Computed values

Crystal; Method; Remark; Segregation energy from the Ag lattice interior, most stable bulk site as reference (negative = stable segregation) [eV]
C transport along the Σ9 (221) symmetric [1-10]-tilt grain boundary in face-centered cubic Ag; RPBE; the same calculation in r2SCAN missed its lab check; -0.12